Ge2Hf2Ni4Si2Zr [Immm, no. 71]; r2SCAN; computed band gap 0.00 eV
Ti4MnMoNi2 [P4/mmm]; PBEsol; V/N 13.6 Å^3/atom
Pt6WZn [P4/mmm, no. 123]; SCAN; computed band gap 0.00 eV
RbCdCO3H [P-6m2, no. 187]; SevenNet-0+D3(BJ) (machine-learned potential); ΔH_f -1.18 eV per atom
C17Fe5O16Pd [P-1, no. 2]; BEEF-vdW (remark: doubtful: it includes the strain energy of another functional's geometry); ΔH_f -0.69 eV per atom
SbAs3Se6 [P21/m]; rev-vdW-DF2; V/N 25.3 Å^3/atom
CsCuF6 [R-3, no. 148], biaxially strained by +1.5% in the (10-10) plane, cell otherwise fixed; PBEsol; computed band gap 0.66 eV
GaInSe2 [P4/mmm, no. 123]; PET-OMat-S (machine-learned potential); Voigt–Reuss–Hill shear modulus 16.98 GPa; Young's modulus (Voigt–Reuss–Hill average) 46.05 GPa; elastic constant C11 79.64 GPa; elastic constant C12 33.98 GPa; elastic constant C13 45.60 GPa; elastic constant C33 69.39 GPa